Simulation summary

Within PET-OMAD-S (machine-learned potential), Ga3Al2P3As2 (space group R3m) is found to have a modulus of rigidity (Hill average) of 41.18 GPa, a VRH Young's modulus of 104.3 GPa, an elastic constant C11 of 137.5 GPa, an elastic constant C12 of 47.49 GPa, an elastic constant C13 of 37.85 GPa and an elastic constant C33 of 146.9 GPa.

Mg3SiS2F6 (space group P-3m1) was studied in SevenNet-l3i5+D3(BJ) (machine-learned potential), where its bulk modulus B equals 67 GPa.

Within v2-sregTM, Cu2ZnPbS4 (space group Ama2) is found to have a density of electronic states g(E) within roughly 0.4 eV on either side of the Fermi level of 0.453 states/eV per atom.

Within DFT (LDA), carbon diselenide (CSe2) (space group P42/mnm) (at p = 2 GPa) is found to have a me* of 0.69 m₀.

Within PET-MAD-S 1.6+D3(BJ) (machine-learned potential), Mg2HfGeO6 (space group R3) (under uniaxial strain of +1.2% in the [0001] direction) is found to have a strain energy Es of 1.150 meV/atom and an applied uniaxial stress (σ > 0 for tension) of 2.850 GPa.

Within DFT-PBEsol, L12 FePd3 (space group Pm-3m) (-1.6% uniaxial strain along [110]) is found to have a mean atomic volume of 14.0 Å³/atom.

Within optB88-vdW, TaNbMo2 (space group Pmmm) (-3% biaxial strain in the (010) plane) is found to have a density of electronic states g(E) within roughly 0.2 eV on either side of the Fermi level of 0.653 states/eV per atom and an average Fermi velocity of 7.028 10⁵ m/s.

Zr2AgGa3 (space group R-3m) was studied in PET-OMat-S (machine-learned potential) (remark: without LO-TO splitting), where its maximum zone-center phonon frequency (no LO-TO splitting) equals 281 cm^-1.

Within PET-OMat-S (machine-learned potential), MgGeP2 (space group Cm) is found to have a mean atomic volume of 23.1 Å³/atom.

ScV2 (space group P6/mmm) ((0001)-plane biaxial strain: +3%) was studied in optPBE-vdW, where its mean atomic volume equals 17.2 Å³/atom.

HfZrTaS6 (space group R3) was studied in DFT (r2SCAN), where its density of electronic states g(E) within roughly 0.2 eV on either side of the Fermi level equals 0.393 states/eV per atom.

Hf2NbS5Te (space group Cm) was studied in r²SCAN+D3(BJ), where its minimum first-shell coordination distance d_min of S equals 2.481 Å and its longest S–neighbour distance in the first coordination sphere equals 2.544 Å.